Computed values

Task: estimate the r²SCAN+rVV10 result for Pd$_4$AuIn$_3$ (P4/mmm, #123).
Answer: plasma frequency along a 6.79 eV, plasma frequency along b 6.79 eV, plasma frequency along c 6.36 eV and highest plasma frequency of any direction 6.79 eV